Simulation summary

low-density a-InGaZnO4 (ρ = 4.75 g/cm³), Zn atom (bonded to 4 O; 3.00 Å from the defect) at interstitial H (charge -1; as a hydroxyl; nearest metals Ga at 2.4 Å, Zn at 2.5 Å, In at 2.5 Å, Zn at 3.0 Å and In at 3.0 Å) by DFT-r2SCAN (remark: not checked against measurements; a learned potential made the glass; it may ionize in a larger cell; metals trap two of the electrons, and in HSE06 such forms are almost never as stable as charge +1; without the cell's charged background, about 0.2 eV higher per unit of positive charge; with the core hole its sign may differ) → ΔEB(Zn 1s, initial state) with respect to the pristine-film Zn average 0.20 eV, ΔEB(Zn 1s, initial state) with respect to the same site in the defect-free cell 0.20 eV
β-Si3N4, S_N center, C_3h geometry, charge q = +1 by DFT-r2SCAN → average distance between the defect S atom and 3 neighboring Si atoms 2.096 angstrom, net spin magnetic moment 0 Bohr magnetons
(101)-oriented α-cristobalite SiO2 with a single-silanol surface concentration of 4.9 × 10¹⁴ cm⁻², surface O atom (bonded to H and Si, and to Al of the adsorbate; 0.1 Å above the adsorbate-free surface's top heavy atom) beside intact adsorbed AlMe3, surface coverage 0.61 nm⁻² by r2SCAN+rVV10 → bond length d(O-H) 0.97 angstrom, bond length d(O-Si) 1.66 angstrom, distance from surface O to the bonded Al atom of the adsorbate 2.01 angstrom
formation of CrH⁺ by gas-phase elimination of atomic H from the rearranged molecular ion CrH2⁺ by ωB97M-V//ωB97X-D3(BJ) (remark: not checked against measurements) → E_diss at 0 K 3.26 eV
Si(100)-2×1:H, with a single H on every dimer atom, reaction Si-H* + HfCl4 → Si-Cl* + HfHCl3 at a full inhibitor layer of butylphosphonic acid (bound by BuPO3H2 + H* → PC4H10O3* + H2; 5.1 per nm²), less one molecule per cell,, 1.18 nm² supercell, gas pressure 10 Pa by transition-state theory on rev-vdW-DF2//r2SCAN+rVV10 (remark: not checked against measurements; with estimated vibrations) → log10 of the site-normalized net reaction rate in s⁻¹ at 150 °C, with competing channels neglected -13.7, log10 of the site-normalized net reaction rate in s⁻¹ at 250 °C, with competing channels neglected -11.2, log10 of the site-normalized net reaction rate in s⁻¹ at 350 °C, with competing channels neglected -9.4
CH3O-covered Rh(111), in-plane cell area 1.01 nm² by r2SCAN+rVV10//rev-vdW-DF2 (remark: the slab's lower magnetic state isn't used) → coverage-dependent average formation energy per adsorbate, θ = 7.9 nm⁻², relative to CH4, H2O and H2 in the gas phase 1.02 eV, coverage-dependent average formation energy per adsorbate, θ = 8.9 nm⁻², relative to CH4, H2O and H2 in the gas phase 1.16 eV, coverage-dependent average formation energy per adsorbate, θ = 9.9 nm⁻², relative to CH4, H2O and H2 in the gas phase 1.33 eV
bare Cu(111), reaction Si(nBu)(OH)3 → C4H11O3Si* + H* (by C-H scission; Si(nBu)(OH)3 = butyltrihydroxysilane), 0.88 nm² cell by r2SCAN+rVV10 (remark: crowded by its periodic images) → Bader atomic charge of the Cu atom taking part in the reaction, at the transition state 0.16 e, Bader atomic charge of the C atom taking part in the reaction, at the transition state -0.94 e, Bader atomic charge of the H atom taking part in the reaction, at the transition state -0.13 e
5-cation-layer rutile (P42/mnm) TiO2(100) slab in vacuum, pristine surface by r2SCAN+rVV10 (remark: not checked against measurements; the k-mesh can miss a band edge) → ionization energy averaged over both surfaces 7.94 eV, Eea averaged over the two sides 5.46 eV, calculated bandgap (counting any surface states) 2.47 eV
CuBr⁻ + CuBr product channel of electron attachment to [CuBr]2 in the gas phase by CCSD(T)//ωB97X-D3(BJ) (remark: not checked against measurements) → thermochemical threshold at 0 K 1.07 eV
NH2/H-terminated AlN(10-10) (one NH2 on each surface Al, one H on each surface N), band of the bend of NH bonded to three Al (the lower in wavenumber of 2 such; one mode per cell) at the reacting site before the step N-H* + Hf(NEtMe)4 → N-Hf(NEtMe)3* + HNEtMe, in-plane cell area of 0.9 nm² by rev-vdW-DF2 → harmonic normal-mode frequency 943 cm^-1
O at the coincidence interface of Mo(110) with O-terminated α-quartz SiO2(0001), 1 solute per 1.19 nm², 17:6 surface unit cell match, twist angle 4.7°, SiO2 strain -0.9% and -4.3% by DFT-PBEsol (remark: the same calculation in r2SCAN missed its lab check; an idealized interface, with no sites tried inside the SiO2; the partner has distorted; the conductor would break within itself first; the fracture surfaces are metastable; the bare oxygen-rich face may have a lower form) → Rice-Wang ΔW_sep per solute, solute retained on the cleaved Mo surface (< 0 embrittling) -1.20 eV
Pb (space group Fm-3m), four-layer hexagonal inclusion on (111), upper and lower faces combined by DFT-r2SCAN (remark: not checked against measurements) → planar fault energy 117 mJ/m², unrelaxed fault energy 122 mJ/m²
gaseous NsBu2, name: di-sec-butylaminyl radical by B2GP-PLYP-D3(BJ)//ωB97X-D3(BJ) (remark: not checked against measurements) → ionization energy without geometry relaxation 8.63 eV, adiabatic IE with rearrangement upon ionization 4.49 eV, vertical EA 0.53 eV, anion vertical detachment energy 0.94 eV
HfO2:Sn (polar orthorhombic, Pca2_1) with Sn on 3.12% of cation sites and 1.56% of O sites vacant, the vacancies uncompensated, zero stress, single Hf31SnO63 SQS, single domain, axis 1 ∥ long axis, axis 3 ∥ P (fluorite reference) by DFT-HSE06 (remark: not checked against measurements) → elastic tensor component C44 94 GPa, elastic tensor component C55 84 GPa, elastic tensor component C66 124 GPa
bare Ru(0001), reaction [C5H14NSi]* + Ru(EtCp)(dmpd) → dmpd* + [C5H14NSi]Ru(EtCp)* (Ru(EtCp)(dmpd) = (2,4-dimethylpentadienyl)(ethylcyclopentadienyl)ruthenium) at a full inhibitor layer of (dimethylamino)trimethylsilane (bound by SiMe3(NMe2) → SiC5H14N* + ½ H2; 1.9 per nm²), 1.57 nm² cell by optB88-vdW//r2SCAN+rVV10 (remark: not checked against measurements; from a constrained structure, not a true saddle) → ETS − E(separated reactants) 3.59 eV, transition-state energy relative to the adsorbed state 4.43 eV
gas-phase reaction CH3CH2OH + SiH(NH2)3 → H2 + Si(NH2)3(OCH2CH3), second reactant: a molecular model of a hydride on nitride; surface modeled: silicon nitride by PBE0-D3(BJ)//ωB97X-D3(BJ) (remark: not checked against measurements) → activation enthalpy at 298 K relative to the separated reactants on the singlet surface 94.6 kJ/mol
Co(0001) with one atom added on the surface, reaction Co* + 2 HCl(g) + CO(g) → CoCl2(CO)(g) + H2(g) at the added Co atom (originally bonded to 3 Co), surface area of 1.31 nm² per cell by r2SCAN+rVV10 (remark: not checked against measurements; another spin state is close in energy) → net reaction energy per atom removed -0.73 eV
bare monoclinic HfO2(-111) substrate, ordered monolayer of the alcohol C12H26O (R-OH → RO* + H*, R = dodecyl, H* on a surface anion), packing density 2.29 molecules/nm², 1 per supercell by rev-vdW-DF2 (remark: this kind of calculation missed its lab check; such tilts were far too large) → chain tilt angle from the surface normal 67 degrees
decomposition of surface-bound CH3CCHC(CH3)O to surface-bound CH3CCH and CH3CO on silicon-terminated CoSi2(111) by r2SCAN+rVV10//rev-vdW-DF2 (remark: not checked against measurements) → reaction energy at infinite separation of the adsorbed species -0.47 eV
gas-phase dissociative electron attachment e⁻ + BCpCl2 → BCl2 + Cp⁻ by PBE0-D3(BJ)//ωB97X-D3(BJ) (remark: not checked against measurements) → thermochemical threshold at 0 K 1.78 eV
ZrCl3 (space group P6_3/mcm) by rev-vdW-DF2 (remark: has imaginary modes; open d shells are described poorly without a U; only collinear orders in a small cell were searched) → total magnetization per formula unit 0.13 Bohr magnetons, highest magnetic moment on any atom 0.10 Bohr magnetons
Br⁺ fragment ion production via e⁻ + RuBr3 → RuBr2 + Br⁺ + 2e⁻ in the gas phase by ωB97M-V//ωB97X-D3(BJ) (remark: not checked against measurements) → thermochemical threshold at 0 K 13.48 eV
isolated Mo adatom on 1 ML pseudomorphic W/Mo(110) by DFT-PBEsol (remark: not checked against measurements; the added element's arrangement is assumed) → Ea for hopping along the fast-diffusion direction 0.772 eV
perovskite-phase SrTiO3 with 1 gallium substituted for titanium and 1 hydrogen interstitial for every 8 formula units, lowest in energy of the configurations tested, no applied stress, space group Pm by DD-PBE0 on r2SCAN+rVV10 geometries (remark: not checked against measurements; its symmetry isn't settled) → calculated bandgap 3.47 eV
gaseous NiS, name: nickel monosulfide by CCSD(T)//ωB97X-D3(BJ) (remark: not checked against measurements) → ionization energy without geometry relaxation 8.65 eV, AIE 8.69 eV
the gas-phase reaction Hf(CH3)2Cp2 + HOSiH2OSiH2OH → Hf(OSiH2OSiH2OH)(CH3)2Cp + CpH, second reactant: a molecular model of a pair of neighbouring silanols; surface modeled: silica by transition-state theory with Eckart tunneling on ωB97M-V//ωB97X-D3(BJ) (remark: not checked against measurements; a proton relay through the neighboring OH wasn't searched, and can be far lower; another of the model's groups binds in the highest saddle, which may lie too low; part of the path wasn't followed, so the barrier may be higher) → log10(k∞/cm³ molecule⁻¹ s⁻¹) at 100 °C -23.6, log10(k∞/cm³ molecule⁻¹ s⁻¹) at 200 °C -22.3, log10(k∞/cm³ molecule⁻¹ s⁻¹) at 300 °C -21.4, log10(k∞/cm³ molecule⁻¹ s⁻¹) at 400 °C -20.7
AlSb (space group F-43m), Be on Al's site, charge -1, no free-carrier scattering, 1e20 defects/cm³ by HSE06 (partly with r2SCAN force constants) + T-matrix and Boltzmann transport (remark: the same calculation in r2SCAN missed its lab check on dopants that give free carriers; the defect's scattering is probably a little low) → phonon heat conductivity at a temperature of 200 K 73.2 W m⁻¹ K⁻¹, phonon heat conductivity at a temperature of 400 K 37.2 W m⁻¹ K⁻¹, phonon heat conductivity at a temperature of 600 K 24.0 W m⁻¹ K⁻¹
gas-phase dissociation Ir(iPr-amd)⁺ → Ir + iPr-amd⁺ (rearranged), iPr-amd: N,N'-diisopropylacetamidinato by ωB97M-V//ωB97X-D3(BJ) (remark: not checked against measurements; includes a large, rough spin-orbit shift) → E_diss at 0 K 2.77 eV
interstitial H in amorphous In-Ga-Zn-O with an In:Ga:Zn atomic ratio of 5:1:3, 168-atom supercell, sample 1, EF at the CBM, referenced to ½H2 by HISS (remark: a learned potential made the glass; the activation energy is too high, to judge by measurements) → ΔEf(min) + ΔEm(long-range) for charge state +1 0.46 eV
fluorine-passivated α-Al2O3(0001) with 10.2 fluorine atoms per nm², ligand transfer F* + Al(CH3)3 → CH3* + AlF(CH3)2, which hands CH3 to a top Al atom (originally bonded to 2 O and 2 F), surface area of 1.37 nm² per cell by transition-state theory on HSE06-D3(BJ)//r2SCAN+rVV10 (remark: r2SCAN+rVV10 missed its lab check on barriers; a higher saddle may lie on the way; the products lie above the transition state; the saddle may be that of another motion; the starting site has a lower form) → log10 of the kinetic constant in s⁻¹ for the adsorbed molecule passing over the barrier at 150 °C 10.6, log10 of the kinetic constant in s⁻¹ for the adsorbed molecule passing over the barrier at 250 °C 11.0, log10 of the kinetic constant in s⁻¹ for the adsorbed molecule passing over the barrier at 350 °C 11.3
polar orthorhombic (Pca21) ZrO2 with Gd on 18.8% of the cation sites and compensating vacancies on 4.69% of the O sites, stress-free, one quasi-random Zr26Gd6O61 cell by r2SCAN+rVV10 (remark: not checked against measurements; the polar phase is strongly distorted; a more distorted form of the stress-free polar phase is lower) → unit-cell edge length a 5.253 angstrom, b-axis length 5.145 angstrom, c-axis lattice constant 5.175 angstrom
an isolated pair of neutral Li and Os atoms, lowest electronic state found, positive if the Os end is positive by scalar-relativistic r2SCAN → permanent dipole moment (PDM) at R = 0.125 Å 0.22 D, permanent dipole moment (PDM) at R = 0.15 Å 0.26 D, permanent dipole moment (PDM) at R = 0.2 Å 0.34 D, permanent dipole moment (PDM) at R = 0.25 Å 0.40 D, permanent dipole moment (PDM) at R = 0.3 Å 0.88 D, permanent dipole moment (PDM) at R = 0.35 Å 1.08 D